Computed values

| crystal | symmetry | method | modulus of rigidity [GPa] | modulus of elasticity [GPa] |
|---|---|---|---|---|
| InGaAl2Bi3As | Pmm2, orthorhombic | DFT-r2SCAN | 25 | 64 |